## monoclinic Tl₂MoO₆ (P2/c)
DFT-r2SCAN results
ΔE vs. competing phases: -4 meV per atom

## monoclinic ScIn₅S₄ (P2/m), NM calculation
r2SCAN+rVV10 results
cell volume per atom: 24.8 Å^3/atom

## hexagonal LaHg₂ (P6/mmm)
DFT-r2SCAN results
modulus of elasticity in shear: 25 GPa
elastic modulus: 66 GPa

## orthorhombic TbMnO₃
DFT-r2SCAN results
remark: 4f moments left out
largest atomic magnetic moment: 3.23 Bohr magnetons
magnetisation μ_0M: 0.00 T
energy by which FM order is favored over the best competing order: -6 meV per magnetic atom

## monoclinic Ca₂₁Ta₁₀Te₄₁ (C2/m), NM calculation
DFT-r2SCAN results
crystal density: 5.80 g/cc
energy of cohesion: 4.26 eV/atom
total DOS at the Fermi energy: 0.194 per eV per atom

## 6H hexagonal perovskite BaOsO₃
DFT-r2SCAN results
remark: the magnetic order is undecided
total magnetic moment per atom: 0.24 μ_B/atom

## tetragonal AgCuFeO₂ClF (P4/nmm)
r2SCAN+U results
crystal density: 5.25 g/cc
ΔE vs. competing phases: 110 meV per atom

## ZnSnSb2 (Pmma), (102) surface
r2SCAN+rVV10 results
specific surface energy: 0.60 J/m²

## cubic NiPd₆Sb (Fm3̄m), double counting: fixed, bands: r2scan, kelvin: 600
r2SCAN+DMFT at 600 K with a fixed double counting results
magnetic-ion PDOS normalized to the total DOS at the poorer DMFT gap edge (0 when the gap is absent or determined by a wide band): 0.00 %

## Cs7(CN)Br6 (P1)
DFT-r2SCAN results
modulus of elasticity in shear: 7 GPa
elastic modulus: 18 GPa

## rhombohedral LiNO₃ (R3̄c)
DFT-r2SCAN results
cell volume per atom: 9.4 Å^3/atom

## hexagonal Co₃Si (0001) (P6₃/mmc)
DFT-r2SCAN results
vacuum work function: 4.95 eV